PBE gives the (100) surface of PtNiAl2 [No. 31] (thickness t = 4.1 Å) a work function of 4.69 eV.
PBEsol gives the (001) surface of AuO2 [No. 141] (thickness t = 11.8 Å) a work function of 6.48 eV.
PBEsol gives the (010) surface of HfTaNbC3 [No. 44] (thickness t = 9.0 Å) a work function of 3.55 eV.
PBE gives the (100) surface of SrCu2Ge2 [No. 139] (thickness t = 4.2 Å) a work function of 3.64 eV.
r2SCAN gives the (010) surface of NiCuAl [Cm] (4.1 Å film) a work function of 4.37 eV.
PBE predicts that the Bi_Te defect (next to 3 In and 3 Sb) in a sheet of InSbTe3 (substituted fraction x = 1/12) has a work function of 4.97 eV.
PBEsol predicts that the (10-10) surface of NiAs-type ZrTe (thickness t = 6.4 Å) has a work function of 3.77 eV.
PBE predicts that a (010)-cut slab of TaNbN2 (thickness t ≈ 12 Å (ordered-cell indices)) has a work function of 3.87 eV.
PBE predicts that the (100) surface of Fe5Ni [No. 65] (thickness t = 6.0 Å) has a work function of 4.75 eV.
PBE gives the (100) surface of PtCu2 [No. 12] (thickness t = 7.9 Å) a work function of 4.90 eV.
r2SCAN gives a (100)-cut slab of LaScTe (thickness t ≈ 9 Å (ordered-cell indices)) a work function of 3.11 eV.
PBEsol gives a (001) film of NiSi (about 11 Å thick, with Al for the outermost Si) a work function of 4.04 eV.
PBE gives the (010) surface of SnSi3CGe3 [No. 8] (thickness t = 9.6 Å) a work function of 4.75 eV.
rSCAN gives the (100) surface of In2Ga3N2As3 [No. 44] (thickness t = 3.9 Å) a work function of 4.63 eV.
PBE predicts that the (11-20) surface of Co2Ni3Cu2 [R3m] (6.2 Å film) has a work function of 4.46 eV.
rev-vdW-DF2 gives a sheet of 1T-PtSe2 [P-3m1] (3 layers) a work function of 4.97 eV.
PBE predicts that the (010) surface of Li2CuO2 [No. 71] (thickness t = 7.4 Å) has a work function of 3.52 eV.
LDA predicts that the (100) surface of WMoSi4 [Cmmm] (9.0 Å film) has a work function of 4.52 eV.
PBE predicts that the (11-20) surface of Si5C [No. 156] (thickness t = 7.2 Å) has a work function of 4.87 eV.
PBE gives the (110) surface of ZrTiC2 [No. 123] (thickness t = 4.5 Å) a work function of 3.34 eV.
r2SCAN predicts that the (311) surface of antifluorite Be2B [No. 225] (thickness t = 11.0 Å) has a work function of 4.87 eV.
r2SCAN gives a two-dimensional (2D) nanosheet of PtTe [No. 166] (3 monolayers) a work function of 4.71 eV.
PBE gives the (101) surface of CoNiSi4 [No. 123] (thickness t = 9.2 Å) a work function of 5.01 eV.
PBEsol gives the (11-20) surface of TaSiC2 [R3m] (4.8 Å film) a work function of 4.53 eV.